| crystal | system | functional | remark | min. Ge-Cl bond distance [Å] | maximum Ge–Cl bond length [Å] | adsorbate–substrate bond distance d(Ge–Ni) [Å] | Δz above the uppermost heavy atom of the adsorbate-free surface [Å] |
|---|---|---|---|---|---|---|---|
| clean NiAl(110) surface | Ge atom (in Cl3Ge; bonded to 3 Cl, and to Ni of the surface) of reacted GeCl4 (split into Cl3Ge (on Al and Ni) and Cl (on Al and Ni)), surface concentration Γ = 1.08 nm⁻² | r2SCAN+rVV10 | other products may be lower | 2.16 | 2.31 | 2.22 | 2.1 |